Computed values

crystal, space group, case, functional, electron affinity [eV]
barium sulfate (BaSO4), Pnma, "(001) slab, thickness t = 7.1 Å", LDA, 1.0